Simulation summary

Crystal; Symmetry; Method; Formation energy per atom [eV atom⁻¹]
Mn24Fe5; Fmm2; r2SCAN; 0.12
GdCuBr; P-3m1, #164; r2SCAN+rVV10; -1.06
SrTeO4; I4_1/a, #88; r2SCAN; -1.91
Ti3CSb; Cmcm, #63; r2SCAN; -0.78
Mg2Cr3O8; P6_3mc, #186; HSE06; -2.20
CsCeS2; R-3m, #166; r2SCAN+rVV10; -2.13
LaCuGa3; I4mm, #107; r2SCAN; -0.61
MgHgGe2As4; I-4, #82; r2SCAN+rVV10; -0.17
TaRu3; P-6m2, #187; r2SCAN; 0.04
double perovskite Ca2ScNbO6; -; r2SCAN; -3.42
MnCo5Ga2; I4/mmm, #139; r2SCAN; -0.14
HfMoSb4; Cm; r2SCAN+rVV10; -0.26
Mn4CoNi3Ge4; Pm; r2SCAN; -0.28
Ca3LaCr2Ti2O12; P1, #1; HSE06; -3.01
MgNiGe2O6; R3, #146; r2SCAN+U; -2.05
C3H9O3NS; P2_12_12_1, #19; r2SCAN+D4; -0.53
SrCaB5O9Cl·H2O; P1; r2SCAN; -2.59
Zr2Mn4P3; Amm2, #38; r2SCAN; -0.88
Y2PtSn; P4/mmm, #123; r2SCAN+rVV10; -1.01
LaPdCuGa2; P4/nmm, #129; r2SCAN; -0.67
YbMnO3; Pnma, #62; r2SCAN+U; -2.82
KNa4Cl5; R-3m; r2SCAN+rVV10; -2.16
Ti2VO4; Fdd2, #43; HSEsol; -2.95
Sr2Pt7Al12; P-6, #174; r2SCAN; -1.00
Fe3Co2; R-3m; r2SCAN; -0.16
BaSc2F8; C2, #5; r2SCAN; -4.24
Ti9O2N4; P-3c1, #165; r2SCAN; -1.85
cubic LaGaO3; -; r2SCAN; -2.93
Gd3CuO6; P-1, #2; r2SCAN+U+rVV10; -3.03
Ga3AlSe4; P6_3mc, #186; r2SCAN+rVV10; -0.72
KCr3O8; C2/m, #12; HSE06; -1.76
CaMg3O4; Cmmm, #65; r2SCAN; -2.94